{"formula": "bond-breaking step that turns adsorbed IrF₂ into adsorbed IrF plus fluorine adatom on Al/Ir-terminated IrAl(110)", "xc": "r2SCAN+rVV10//rev-vdW-DF2", "remark": "the same calculation in rev-vdW-DF2 missed its lab check; the surface itself rearranges", "activation barrier from the adsorbed reactant [eV]": 0.64}
{"formula": "amorphous oxide with a metal composition of In:Ga:Zn = 1:1:2", "case": "O atom (bonded to 2 Ga and 2 Zn; 3.40 Å from the defect) at interstitial H (charge +1; as a hydroxyl; nearest metals Zn at 2.3 Å, Zn at 2.5 Å, Ga at 2.5 Å, In at 2.9 Å and Ga at 3.0 Å)", "xc": "HSE06 on r2SCAN geometries", "remark": "such values missed their lab check; a learned potential made the glass; the sign means little, as η is near 1", "quadrupole coupling C_Q of ¹⁷O [MHz]": -3.42}
{"formula": "formation of the WF₃Cl⁺/Cl⁻ ion pair in electron collisions with free WF₃Cl₂ molecules", "xc": "r2SCAN-D4//ωB97X-D3(BJ)", "remark": "not checked against measurements", "thermochemical threshold energy at 0 K [eV]": 8.35}
{"formula": "amorphous InGaZnO₄ (a-InGaZnO₄)", "case": "Ga atom (bonded to 4 O at 1.81 to 1.92 Å), non-defective cell, melt-quench realization 5", "xc": "r2SCAN with semicore states", "remark": "such values missed their lab check; a learned potential made the glass", "quadrupole coupling C_Q of ⁷¹Ga [MHz]": 23.0}
{"formula": "single copper adatom on Co(0001) whose surface layer is a quarter Sb", "xc": "transition-state theory on RPBE", "remark": "not checked against measurements; the added element's arrangement is assumed", "rate per path of hopping in the easiest direction (25 °C) [s⁻¹]": 1.4e+07, "rate per path of hopping in the easiest direction (100 °C) [s⁻¹]": 1.5e+08, "rate per path of hopping in the easiest direction (250 °C) [s⁻¹]": 2.2e+09, "rate per path of hopping in the easiest direction (400 °C) [s⁻¹]": 9.7e+09}
{"formula": "Al_Zn with added H near the a-HfO₂/a-InGaZn₄O₇ interface", "case": "0.1 angstroms inside the InGaZn₄O₇ (amorphous) from interface 1", "xc": "HSE06", "remark": "one site in one model; binding against interstitial H probably comes from the glass's unlike sites, not an attraction; not checked against measurements", "binding energy (positive if bound) relative to interstitial H 5.8 Å into the amorphous InGaZn4O7 (Fermi level at mid-gap of amorphous InGaZn4O7) [eV]": 0.47}
{"formula": "SiC", "sg": "P63mc", "case": "4H polytype, in uniaxial strain normal to (11-20), lateral lattice held", "xc": "r²SCAN", "stiffness of the softest long-wavelength acoustic wave (at 21% tensile strain) [GPa]": 60.0}
{"formula": "tetragonal (P42/nmc) phase of ZrO₂ doped with Sc on 6.25% of cation sites, with 1.56% of the O sites vacant for charge compensation", "case": "film constrained in plane to the (111) net of the polar phase, biaxially strained by +1%, own lowest-energy orientation, alloy modeled by one Zr₃₀Sc₂O₆₃ SQS", "xc": "r2SCAN+rVV10", "effective coordination number of Sc": 5.7, "mean bond length of Sc [Å]": 2.124, "effective coordination number of Zr": 6.6, "mean bond length of Zr [Å]": 2.154, "effective coordination number of O": 3.3, "mean bond length of O [Å]": 2.153}